According to PBEsol on r2SCAN+rVV10 geometries, an unsupported 6-cation-layer (111) slab cleaved from ferroelectric o-ZrO2 (Pca21) (polar along c, both faces bare) (remark: not checked against measurements) has a ΔE_bulk of the parent phase relative to the m-phase (P21/c) of 52.3 meV per cation and an electron potential energy in vacuum outside the positive polar surface minus that outside the negative one of -1.65 eV.

According to PBEsol on r2SCAN+rVV10 geometries, an isolated slab with 2 metal-atom layers built from bulk non-polar Pbcn Hf0.5Zr0.5O2 in the (110) orientation (indices based on a 5.0 × 5.7 × 5.2 Å unit cell, layered Hf/Zr ordering, bare surfaces) (remark: not checked against measurements) has a ΔE_bulk of the parent phase relative to the m-phase (P21/c) of 146.6 meV per cation.

At the PBEsol on r2SCAN+rVV10 geometries level, an unsupported 6-cation-layer (001) slab cleaved from ferroelectric o-HfO2 (Pca21) (polar axis c, with 1 × (3 O replaced by 2 N) on each face per 26 Å² cell, faces named by its polarization as cut) (remark: not checked against measurements) shows a ΔE_bulk of the parent phase relative to the m-phase (P21/c) of 60.0 meV per cation.